DFT results

formula & symmetry & case & functional & result \\
\hline
Si & - & O in an interstitial position next to an In substitutional, charge 0, Cs symmetry, atom: the defect's O, with 2 Si as neighbours & r2SCAN & single-atom (Einstein) wavenumber (stiffest axis, with all other atoms held) 959 cm-1; single-atom (Einstein) wavenumber (middle axis, with all other atoms held) 230 cm-1; single-atom (Einstein) wavenumber (softest axis, with all other atoms held) 151 cm-1 \\
alpha-quartz SiO2 & P3221 & interstitial H next to interstitial O, charge -1, C1 symmetry, atom: the defect's O, with 2 Si as neighbours & r2SCAN & single-atom (Einstein) wavenumber (stiffest axis, with all other atoms held) 962 cm-1; single-atom (Einstein) wavenumber (middle axis, with all other atoms held) 528 cm-1; single-atom (Einstein) wavenumber (softest axis, with all other atoms held) 350 cm-1 \\
4H-SiC & P63mc & B on C's site, 4H polytype, charge -1, C3v symmetry, atom: the defect's B, with 4 Si as neighbours & RPBE at r2SCAN's lattice & single-atom (Einstein) wavenumber (stiffest axis, with all other atoms held) 809 cm-1 \\
baddeleyite-type HfO$_2$ & - & H in an interstitial position next to an Al dopant on a Hf site, charge 0, C1 symmetry, atom: the defect's Al, with 6 O and 1 H as neighbours & r2SCAN & single-atom (Einstein) wavenumber (stiffest axis, with all other atoms held) 426 cm-1; single-atom (Einstein) wavenumber (middle axis, with all other atoms held) 361 cm-1; single-atom (Einstein) wavenumber (softest axis, with all other atoms held) 347 cm-1 \\
beta-Si$_3$N$_4$ & - & Si self-interstitial, charge +1, S6 symmetry, atom: the defect's Si, with 6 N and 6 Si as neighbours & PBEsol at r2SCAN's lattice & single-atom (Einstein) wavenumber (stiffest axis, with all other atoms held) 219 cm-1 \\